formula; space group; case; theory; remark; net spin moment of the cell [μB]; largest spin moment on one atom [μB]
ordered In₀.₇₅Ga₀.₂₅P; P3m1; neutral missing P atom (V_P) (site 3 of 8), 48-atom simulation cell; r²SCAN; doubtful: the moment doesn't fit the electron count, so bands are partly filled on this k-mesh; 0.778; 0.109
silicon(IV) oxide; P6₃22; neutral Li interstitial (Liᵢ), 36-atom simulation cell; r²SCAN; doubtful; 0.333; 0.018
Cu1 K1 S4 Y2; Cmcm; substitutional As on the S site (As_S) (next to 4 Y), 1 of 16 replaced; GGA-PBEsol; doubtful: the moment doesn't fit the electron count, so bands are partly filled on this k-mesh; 0.753; 0.223
Nb1 O8 V3; C2/m; substitutional W on the Nb site (W_Nb), 1 of 4 replaced; HSEsol; -; 17; 1.344